{"compound": "bare Pt(111)", "system": "reacted Cl2 (split into 2 × Cl (on Pt)), coverage 0.94 per nm²", "method": "r2SCAN on r2SCAN+rVV10 geometries", "remark": "other products may be lower", "work function with the adsorbate [eV]": 5.52}